{"formula": "bixbyite In2O3", "sg": "Ia-3", "case": "defect pair of substitutional N on the O site and substitutional Ti on the In site (N_O–Ti_In), charge +1, spin 1/2, on the In site with 6 O at a mean 2.19 Å, about C1 symmetry, nucleus: In with 6 O at 2.11 to 2.27 Å, 4.18 Å from the atom with the most spin", "xc": "DD-PBE0 on HSE06 geometries", "remark": "this charge is never the stable one", "¹¹⁵In nuclear quadrupole coupling constant [MHz]": 139, "atomic spin population (Voronoi partitioning) [electrons]": 0.000}